First-principles data

We ran PBEsol on the band of the bend of OH bonded to Si (mixed with the Si-O stretch of OH bonded to Si; one mode per cell) at the reacting site before the step O-SiH3* + H2O → O-SiH2(OH)* + H2 (earlier: SiH3(NiPr2) binds at O-H and loses NiPr2 as HNiPr2) on (101)-oriented alpha-cristobalite SiO2 with 4.9 Q3 Si-OH surface sites per nm² (supercell cross-section 1.6 nm²) (remark: not checked against measurements; rough, from few k-points) and found that its infrared intensity (per cell, summed over both in-plane directions) is 170 km/mol.

We ran rev-vdW-DF2 on the band of the bend of GeH bonded to B, Ge and two Si (2 modes per cell) at the reacting site after the step BH3(g) → BH2* + H* (at the two atoms of one dimer (bare Ge and bare Ge)) on adsorbate-free Si(001)-(2x1) (supercell cross-section 2.4 nm²) (remark: not checked against measurements; the product may have lower forms) and found that its infrared intensity (per cell, field normal to the surface) is 0.2 km/mol.